The reaction OH* + HexSH → C6H13S* + H2O (HexSH = hexanethiol) on SiOCH model surface of methylated a-SiO2 (2.8 Si-CH3/nm², 1.4 OH/nm²) (1.45 nm² cell, gas at 10 Pa) was studied in transition-state theory on HSE06-D3(BJ)//r²SCAN+rVV10 (remark: not checked against measurements; one patch of a glass that a learned potential made; the slab may have a lower form), where its Arrhenius activation energy for desorption of the gaseous product at 250 °C equals 0.24 eV and its 250 °C desorption rate constant of the gaseous product, as log10(k/s⁻¹) equals 12.1.